Computed values

Q: What does PBE0-D3(BJ)//ωB97X-D3(BJ) give for the AsH⁺ + NH2⁻ channel in the electron-impact ion-pair dissociation of gas-phase AsH(NH2) (remark: not checked against measurements)?
A: The thermochemical threshold energy at 0 K is 11.83 eV.